mBEEF run on ZrO2, film with its surfaces parallel to the (110) planes, ~7 Å thick, outermost O replaced by Se finished: ionization potential = 4.90 eV
r²SCAN run on ordered LaPt2Ga0.5Al1.5 (P-4m2), neutral missing Al atom (v_Al) (5-fold site), 40-atom simulation cell finished: mean outward NN displacement Δr around the defect = -0.015 Å, maximum host-atom displacement Δr_max = 0.321 Å